First-principles data

Cs₃HgBr₅(0 1 1) surface (Pnma), Br termination above Br and Hg | r²SCAN+rVV10 | calculated energy gap at the surface 2.86 eV
TmP₅(1 0 1̄) surface (P2₁/m), P termination above TmP₂ | r2SCAN (remark: 4f levels left out) | calculated energy gap at the surface 0.33 eV
Tm(SeO₃)Cl(0 1 0) surface (Pnma), O termination above TmSeOCl | r2SCAN (remark: 4f levels left out) | calculated energy gap at the surface 4.75 eV
Bi₂Si₂O₇(0 1 0) surface (C2/m), Bi termination above 2 O | r2SCAN | calculated energy gap at the surface 2.74 eV
SrAg₂SnSe₂S₂(0 0 1) surface (C2), a half layer of Sr termination above Se, Ag and SnS | r²SCAN+rVV10 | calculated energy gap at the surface 0.33 eV
AgCdInS₃(0 1 0) surface (Cm), AgCdInS₃ termination above AgCdInS₃ | r²SCAN+rVV10 | calculated energy gap at the surface 0.56 eV
Sr2YAlS5 (Cmc21), (100) surface, ending in Sr2YAlS5 over Sr2YAlS5 | r2SCAN | calculated energy gap at the surface 2.11 eV
Rb₃AuPb₄(1 1 0) surface (Pmmn), a half layer of Rb termination above Rb and Pb | r2SCAN | calculated energy gap at the surface 0.54 eV
Ga2SeS (P-3m1), (0001) surface, ending in S over Ga | r²SCAN+rVV10 | calculated energy gap at the surface 1.70 eV
Rb₂Pt₃US₆(0 1 0) surface (Fmmm), a half layer of Rb termination above Rb | r2SCAN | calculated energy gap at the surface 0.40 eV
Na₂UF₆(101̄0) surface (P3̄), a half layer of Na termination above 2 F | r²SCAN+U | calculated energy gap at the surface 1.61 eV
Sr₂Cu(AsO₄)₂(2 0 1̄) surface (C2/m), Sr termination above O | r2SCAN | calculated energy gap at the surface 1.70 eV